DFT results

We ran PET-OMAD-S (machine-learned potential) on AgGe2P3 in Imm2 and found that its bulk modulus is 79 GPa. When Ta2MnAu9 in P4/mmm is calculated with DFT-PBEsol, the bulk modulus is 173 GPa. When orthorhombic IrGe in Pnma is calculated with hybrid DFT (HSE06), the bulk modulus is 183 GPa. We ran DFT-PBEsol on cubic Ni7Ag in Fm-3m and found that its bulk modulus is 208 GPa. We ran GFN1-xTB (tight binding) on orthorhombic Pd7Cu in Fmmm and found that its bulk modulus is 139 GPa. We ran MACE-MPA-0+D3(BJ) (machine-learned potential) on Ca2HgO2I2 in C2/m and found that its bulk modulus is 43 GPa. We ran DFT (r2SCAN) on orthorhombic BaAg2HfSe4 in I222 and found that its bulk modulus is 33 GPa. We ran PET-OMat-S (machine-learned potential) on monoclinic Cs2CaMg2Te4 in C2/m and found that its bulk modulus is 17 GPa. When cubic lanthanum hexaboride in Pm-3m is calculated with DFT-PBEsol, the bulk modulus is 180 GPa. As measured, it has a bulk modulus of 163.2 GPa (single crystal, 300 K, derived from measured elastic constants, sound velocity). We ran DFT-PBEsol on hexagonal iron diboride in P6/mmm and found that its bulk modulus is 308 GPa. We ran PET-OMat-S (machine-learned potential) on tetragonal Ti2TaMoRh2 in P4mm and found that its bulk modulus is 169 GPa. We ran MACE-MPA-0 (machine-learned potential) on orthorhombic SrCo3O4 in Cmmm and found that its bulk modulus is 65 GPa. We ran DFT-PBEsol on monoclinic NiAgCu2 in P2/m and found that its bulk modulus is 163 GPa. We ran PET-OMat-S (machine-learned potential) on Ni6AlS2 in I4mm and found that its bulk modulus is 142 GPa. When trigonal Ga3Al3P4As2 in P3m1 is calculated with DFT (r2SCAN), the bulk modulus is 84 GPa. When LiTlTiF6 in P312 is calculated with SevenNet-0 (machine-learned potential), the bulk modulus is 25 GPa.